DFT results

crystal & space group & system & functional & remark & conduction band minimum below the vacuum level [eV] \\
\hline
PrSc3(BO3)4 & C2/c & (11-1) surface, ending in 3 O over ScO, from the bulk band edges & HSE06 hybrid DFT & 4f levels left out & 1.43 \\
monoclinic Ag$_2$TeO$_4$ & C2/c & (001) surface plane, a half-occupied layer of Ag termination above O, from the bulk band edges & HSE06 hybrid DFT & - & 5.36 \\
Cu2ZnGeTeS3 & Cm & (010) surface, ending in S over Cu, from the bulk band edges & r2SCAN meta-GGA & - & 4.85 \\
trigonal barium strontium niobium oxide (Ba$_3$SrNb$_2$O$_9$) & P-3m1 & (0001) surface plane, a half-occupied layer of Sr termination above BaO$_3$, from the bulk band edges & r2SCAN meta-GGA & - & -0.69 \\